HfZrSSe3 (space group P3m1) (+0.75% biaxial strain in the (0001) plane) was studied in PBE+D3(BJ) (remark: without LO-TO splitting), where its maximum zone-center phonon frequency (no LO-TO splitting) equals 308 1/cm.